formula  system  functional  remark  in-plane 2D polarization [pC/m]  electrostatic potential step (vacuum above minus below) [V]  effective charge of a metal atom over its polar displacement [e]
SnS-type monolayer of Ge$_2$SSe (Ge and S above, Ge and Se below)  geometry optimization started from a polar phase  HSE06 on r²SCAN+rVV10 geometries  not checked against measurements; another form is lower than the polar one  520  0.013  4.2
an SnS-type monolayer of Sn2SSe (Sn and S above, Sn and Se below)  relaxed from a polar start  HSE06 on r²SCAN+rVV10 geometries  not checked against measurements  331  0.017  4.4